crystal  system  method  remark  result
Cu cluster of 2 atoms on the Si(111) surface, each top Si site bearing a single CH₃  lowest flat-lying form  r²SCAN+rVV10  an atom lies within the surface; the lowest form lies wholly beneath the top layer; the flat form isn't level  minimum Cu-Cu interatomic distance in the cluster 2.61 Å; distance to the nearest surface Si atom 2.37 Å; Bader net charge on the supported cluster (positive = electron-deficient) 0.01 e; Σm_Hirshfeld over the cluster atoms (spin only) 0.0 Bohr magnetons; adhesion energy relative to the free cluster frozen in its supported geometry (positive = bound) 2.81 eV
2-atom copper nucleus on the clean IrO₂(110) surface  lowest flat-lying form  r²SCAN+rVV10  the thin slab distorts  minimum Cu-Cu interatomic distance in the cluster 2.46 Å; distance to the nearest surface O atom 1.93 Å; Bader net charge on the supported cluster (positive = electron-deficient) 0.94 e; Σm_Hirshfeld over the cluster atoms (spin only) 0.0 Bohr magnetons; adhesion energy relative to the free cluster frozen in its supported geometry (positive = bound) 5.58 eV